## HfO₂(1̄11) (monoclinic, hydroxylated, terminal OH 2.3/nm², bridging OH 2.3/nm²), band of the Hf-O stretch of OH bonded to two Hf (one mode per cell) at the reacting site before the step O-MoF5* + H2O → O-MoF4(OH)* + HF (earlier: MoF6 binds at O-H and loses F as HF), cell area 1.3 nm²
rev-vdW-DF2 results
remark: other bonds also changed, which the equation doesn't show
average length of the stretching bonds: 2.087 Å